Q: What does LDA on r²SCAN+rVV10 geometries give for a shorted capacitor of wurtzite AlN (0001) on Pt(111) and under Ti-ended TiN(111) (8 cation planes thick, fcc Pt and rock-salt TiN strained to fit the film, abrupt single-domain model, polarized toward the top interface) (remark: the same calculation in HSE06 missed its lab check; an electrode reconstructed)?
A: The electron injection barrier at the electrode from which the polarization points away is 3.07 eV, the Φ_n (P pointing toward the interface) is 2.24 eV, the hole barrier height for polarization directed away from the interface is 1.23 eV and the φ_Bp at the interface where P points from the film into the electrode is 2.05 eV.

Task: estimate the RPBE on r²SCAN+rVV10 geometries result for a shorted capacitor of polar (Pca21) Hf0.5Zr0.5O2 (111) between Ir(111) electrodes (6 cation planes thick, ordered alloy, fcc Ir strained to fit the film, abrupt single-domain model, polarization counted from cubic fluorite, with 1/2 O added for each outermost cation at its top interface, polarized away from the top interface) (remark: the same calculation in HSE06 missed its lab check).
Answer: electron injection barrier at the electrode from which the polarization points away 2.59 eV, Φ_n (P pointing toward the interface) 2.07 eV, hole barrier height for polarization directed away from the interface 1.51 eV and φ_Bp at the interface where P points from the film into the electrode 2.04 eV

Task: estimate the LDA on r²SCAN+rVV10 geometries result for (0001)-oriented wurtzite ZnO between short-circuited (110)-oriented NiAl electrodes (8-cation-layer film, NiAl electrodes (CsCl structure) strained to the film's lattice, monodomain, sharp interfaces) (remark: the same calculation in HSE06 missed its lab check; carriers spilled into the film in r2SCAN+rVV10, so barriers and fields reflect a pinned band edge, not the interface).
Answer: electron injection barrier at the electrode from which the polarization points away -1.05 eV, Φ_n (P pointing toward the interface) -0.17 eV, hole barrier height for polarization directed away from the interface 1.81 eV and φ_Bp at the interface where P points from the film into the electrode 0.92 eV

Q: What does PBEsol on r²SCAN+rVV10 geometries give for a shorted capacitor of polar (Pca21) Hf0.5Zr0.5O2 (001) between Ni(110) electrodes (8 cation planes thick, ordered alloy, fcc Ni strained to fit the film, abrupt single-domain model, polarization counted from cubic fluorite) (remark: the same calculation in HSE06 missed its lab check)?
A: The Φ_n (P pointing toward the interface) is 2.41 eV and the φ_Bp at the interface where P points from the film into the electrode is 1.64 eV.

Task: estimate the r²SCAN+rVV10 result for an orthorhombic (Pca2_1) Hf0.5Zr0.5O2(001) ferroelectric capacitor with N-terminated TiN(111) electrodes at zero bias (monodomain ordered-alloy film 8 cation layers thick, rock-salt TiN strained into registry with it, atomically sharp interfaces, cubic fluorite taken as zero polarization, H added to the top interface at 1/2 per outermost cation, P_down state (away from the top electrode)) (remark: the same calculation in HSE06 missed its lab check; an electrode reconstructed).
Answer: electron injection barrier at the electrode from which the polarization points away 2.03 eV, Φ_n (P pointing toward the interface) 4.32 eV, hole barrier height for polarization directed away from the interface 2.64 eV and φ_Bp at the interface where P points from the film into the electrode 0.35 eV

Q: What does PBEsol with a finer k-mesh on r²SCAN+rVV10 geometries give for a shorted capacitor of polar (Pca21) Hf0.5Zr0.5O2 (111) between Re(0001) electrodes (6 cation planes thick, ordered alloy, hcp Re strained to fit the film, abrupt single-domain model, polarization counted from cubic fluorite) (remark: the same calculation in HSE06 missed its lab check)?
A: The electron injection barrier at the electrode from which the polarization points away is 1.42 eV, the Φ_n (P pointing toward the interface) is 1.55 eV, the hole barrier height for polarization directed away from the interface is 2.60 eV and the φ_Bp at the interface where P points from the film into the electrode is 2.47 eV.

Task: estimate the PBEsol with a finer k-mesh on r²SCAN+rVV10 geometries result for a shorted capacitor of wurtzite ZnO (0001) between Ti-ended TiN(111) electrodes (8 cation planes thick, rock-salt TiN strained to fit the film, single domain) (remark: the same calculation in HSE06 missed its lab check; an interface reacted; sensitive to the k-mesh; carriers spilled into the film in r2SCAN+rVV10, so barriers and fields reflect a pinned band edge, not the interface).
Answer: electron injection barrier at the electrode from which the polarization points away -1.32 eV, Φ_n (P pointing toward the interface) -0.76 eV, hole barrier height for polarization directed away from the interface 2.03 eV and φ_Bp at the interface where P points from the film into the electrode 1.46 eV

Task: estimate the r²SCAN+rVV10 result for a shorted capacitor of polar (Pca21) HfO2 (111) between Ru(0001) electrodes (6 cation planes thick, hcp Ru strained to fit the film, abrupt single-domain model, polarization counted from cubic fluorite, with 1/2 O removed and 1/2 N added for each outermost cation at its top interface, polarized away from the top interface) (remark: the same calculation in HSE06 missed its lab check).
Answer: electron injection barrier at the electrode from which the polarization points away 2.02 eV, Φ_n (P pointing toward the interface) 2.34 eV, hole barrier height for polarization directed away from the interface 2.94 eV and φ_Bp at the interface where P points from the film into the electrode 2.62 eV

Task: estimate the RPBE on r²SCAN+rVV10 geometries result for a shorted capacitor of wurtzite Al0.67Sc0.33N (0001) between Mo(110) electrodes (8 cation planes thick, ordered alloy with zigzag chains of the rarer cation, bcc Mo strained to fit the film, abrupt single-domain model, with 1/3 N added for each outermost cation at its top interface, polarized away from the top interface) (remark: the same calculation in HSE06 missed its lab check; an electrode reconstructed).
Answer: electron injection barrier at the electrode from which the polarization points away 1.03 eV, Φ_n (P pointing toward the interface) 1.26 eV, hole barrier height for polarization directed away from the interface 1.96 eV and φ_Bp at the interface where P points from the film into the electrode 1.72 eV

Q: What does r²SCAN+rVV10 give for a shorted capacitor of polar (Pca21) Hf0.5Zr0.5O2 (001) between B-ended TiB2(0001) electrodes (8 cation planes thick, ordered alloy, AlB2-type TiB2 strained to fit the film, abrupt single-domain model, polarization counted from cubic fluorite) (remark: the same calculation in HSE06 missed its lab check)?
A: The Φ_n (P pointing toward the interface) is 3.01 eV and the φ_Bp at the interface where P points from the film into the electrode is 1.66 eV.

Task: estimate the TASK on r²SCAN+rVV10 geometries result for a ferroelectric Pca2_1 ZrO2(001) film sandwiched between Mo(110) electrodes under short-circuit conditions (8 cation planes thick, bcc Mo strained to fit the film, abrupt single-domain model, polarization counted from cubic fluorite, with 1/2 N added for each outermost cation at its top interface, polarized away from the top interface) (remark: the same calculation in HSE06 missed its lab check).
Answer: electron injection barrier at the electrode from which the polarization points away 1.82 eV, Φ_n (P pointing toward the interface) 1.73 eV, hole barrier height for polarization directed away from the interface 3.30 eV and φ_Bp at the interface where P points from the film into the electrode 3.40 eV

Task: estimate the PBEsol in Quantum ESPRESSO on r²SCAN+rVV10 geometries result for WZ GaN(0001) between W-terminated WN(0001) plates with no voltage across them (8 cation planes thick, NiAs-type WN strained to fit the film, single domain) (remark: the same calculation in HSE06 missed its lab check; an interface reacted; carriers spilled into the film in r2SCAN+rVV10, so barriers and fields reflect a pinned band edge, not the interface; in GaN, electron barriers came out too high and hole barriers too low).
Answer: electron injection barrier at the electrode from which the polarization points away -0.47 eV, Φ_n (P pointing toward the interface) 0.06 eV, hole barrier height for polarization directed away from the interface 2.38 eV and φ_Bp at the interface where P points from the film into the electrode 1.86 eV

Q: What does LDA on r²SCAN+rVV10 geometries give for a shorted capacitor of tetragonal (P42/nmc) Hf0.5Zr0.5O2 (100) between O-ended IrO2(100) electrodes (8 cation planes thick, ordered alloy, clamped to the polar phase's lattice, pseudocubic indices, fourfold axis in the plane along the polar phase's long axis, rutile IrO2 strained to fit the film, abrupt single-domain model) (remark: the same calculation in HSE06 missed its lab check; an electrode reconstructed)?
A: The conduction band offset from the electrode Fermi level, mean of both interfaces is 2.16 eV and the valence band offset to the electrode Fermi level, averaged over both interfaces is 1.92 eV.

Q: What does TASK on r²SCAN+rVV10 geometries give for a shorted capacitor of tetragonal (P4mm) KNbO3 (001) between Ir(001) electrodes (16 cation planes thick, ending in NbO2 below and KO above, fcc Ir strained to fit the film, abrupt single-domain model, polarized toward the top interface, reached by spontaneous reversal from the opposite polarity) (remark: the same calculation in HSE06 missed its lab check; sensitive to the k-mesh; a band edge is near the Fermi level in r2SCAN+rVV10, so carriers may spill into the film)?
A: The electron injection barrier at the electrode from which the polarization points away is 0.38 eV, the Φ_n (P pointing toward the interface) is 0.09 eV, the hole barrier height for polarization directed away from the interface is 2.06 eV and the φ_Bp at the interface where P points from the film into the electrode is 2.35 eV.

Task: estimate the HSE06 band edges on the r²SCAN+rVV10 line-up result for the Zr(0001)/w-ZnO(0001)/Zr(0001) junction in short circuit (8 cation monolayers (ML), hcp Zr lattice-matched to the film by strain, one domain) (remark: this method missed its lab check; an interface reacted; sensitive to the k-mesh; a band edge is near the Fermi level in r2SCAN+rVV10, so carriers may spill into the film).
Answer: electron injection barrier at the electrode from which the polarization points away 0.26 eV, Φ_n (P pointing toward the interface) 0.17 eV, hole barrier height for polarization directed away from the interface 2.29 eV and φ_Bp at the interface where P points from the film into the electrode 2.38 eV

Q: What does HSE06 band edges on the r²SCAN+rVV10 line-up give for a short-circuited capacitor of tetragonal P4mm BaTiO3 (001) between a SrO-terminated SrRuO3(001) bottom electrode and an Au(001) top electrode (TiO2-ended film 17 cation planes thick, cubic perovskite SrRuO3 and fcc Au in-plane matched to the film, abrupt single-domain, polarization pointing down) (remark: this method missed its lab check; sensitive to the k-mesh; a band edge is near the Fermi level in r2SCAN+rVV10, so carriers may spill into the film)?
A: The electron injection barrier at the electrode from which the polarization points away is 0.56 eV, the Φ_n (P pointing toward the interface) is 0.55 eV, the hole barrier height for polarization directed away from the interface is 2.77 eV and the φ_Bp at the interface where P points from the film into the electrode is 2.78 eV.